{"compound": "cubic Ti3MgN4", "space_group": "Pm-3m", "method": "r2SCAN", "K_0 [GPa]": 270}
{"compound": "trigonal HfLi2P2", "space_group": "P-3m1", "method": "r2SCAN+rVV10", "K_0 [GPa]": 73}
{"compound": "ullmannite-type PdSbS", "space_group": "P213", "method": "r2SCAN", "K_0 [GPa]": 95}
{"compound": "trigonal AgRh2Ba6", "space_group": "P-31m", "method": "r2SCAN", "K_0 [GPa]": 17}